{"compound": "a 5-layer stack of BN in Ab Bc Ab Ba Cb stacking", "system": "sites lettered from the bottom, anions in capitals", "method": "HSE06 on r2SCAN+rVV10 geometries", "remark": "not checked against measurements", "CBM energy at the M point referenced to the top-surface vacuum level [eV]": -1.130, "layer 1 character of the conduction-band minimum (bottom layer = 1) [%]": 3, "layer 2 character of the conduction-band minimum (bottom layer = 1) [%]": 25, "layer 3 character of the conduction-band minimum (bottom layer = 1) [%]": 37, "layer 4 character of the conduction-band minimum (bottom layer = 1) [%]": 27, "layer 5 character of the conduction-band minimum (bottom layer = 1) [%]": 8}
{"compound": "gas-phase reaction Ru(CO)5 → Ru(CO)4 + CO", "method": "optB88-vdW//PBE0-D3(BJ)", "remark": "the same calculation in ωB97M-V missed its lab check", "reaction enthalpy ΔrH at T = 298 K [kJ mol⁻¹]": 127.4}
{"compound": "Cl-decorated Σ5 (210)[001] symmetric tilt GB in face-centred cubic Ir", "system": "on Ir sites, solute coverage 1.21 atoms/nm²", "method": "PBEsol + Landauer transport", "remark": "the same calculation in r2SCAN missed its lab check on pure metals' clean boundaries", "solute contribution to the specific grain boundary resistance [fΩ m²]": 0.042, "area-specific resistance [fΩ m²]": 0.493, "1 − T̄ (T̄ = mean electron transmission probability) [%]": 50.4, "Landauer–Büttiker conductance per unit area [×10¹⁵ S/m²]": 1.024}
{"compound": "substrate-free HfO₂ film 12 cation layers thick, cut parallel to the (011) plane of the non-polar Pbcn crystal", "system": "indices in the a, b, c = 4.9, 5.7, 5.2 Å setting, adsorbate-free", "method": "one-shot HSE06 on r2SCAN+rVV10 orbitals and geometries", "remark": "not checked against measurements; the k-mesh can miss a band edge", "VBM depth below the mean vacuum level of the two faces [eV]": 8.25, "mean electron affinity of the two faces [eV]": 2.29, "calculated band-gap energy (counting any surface states) [eV]": 5.96}
{"compound": "ZrO₂:Al,Ge (P21/c monoclinic), Al on 6.25% and Ge on 3.12% of cation sites, compensating vacancies on 1.56% of O sites", "system": "0 GPa, Zr₂₉Al₂GeO₆₃ quasirandom supercell, single configuration", "method": "HSE", "⟨ε^S⟩, static relative permittivity": 19.2, "lowest principal static dielectric constant at constant strain": 16.9, "intermediate principal static dielectric constant (strain-clamped)": 19.6, "largest eigenvalue of the static dielectric tensor at fixed strain": 21.2}
{"compound": "perovskite SrHfO₃ with 1 Sc and 1 Nb both substituting for Hf per 8 formula units", "system": "minimum-energy configuration among those sampled, fully optimized, P1̄ symmetry, a ≤ b ≤ c in pseudocubic notation", "method": "PBEsol on r2SCAN+rVV10 geometries", "remark": "not checked against measurements", "site-averaged aa component of the Sr Born effective charge tensor [e]": 2.49, "bb component of the Born effective charge tensor averaged over Sr sites [e]": 2.52, "⟨Z*cc⟩ of Sr [e]": 2.53, "site-averaged aa component of the Hf Born effective charge tensor [e]": 5.73, "bb component of the Born effective charge tensor averaged over Hf sites [e]": 5.83, "⟨Z*cc⟩ of Hf [e]": 5.81}
{"compound": "adsorbed indium cluster of 2 atoms on clean MgO(100)", "system": "minimum-energy configuration found, non-reacted with the surface", "method": "rev-vdW-DF2", "remark": "the same calculation in r2SCAN+rVV10 missed its lab check", "cluster binding energy per atom vs. separated adatoms on the surface (positive = bound) [eV]": 0.59, "energy to remove one atom from the cluster as an isolated adatom [eV]": 1.18, "E_bind per atom, free-atom reference (positive = stable) [eV]": 1.30}
{"compound": "gas-phase dissociative ionization e⁻ + TiF4(PMe3) → TiF3(PMe3) + F⁺ + 2 e⁻", "method": "ωB97M-V//ωB97X-D3(BJ)", "remark": "not checked against measurements", "minimum energy thermochemically required for the reaction at 0 K [eV]": 22.61}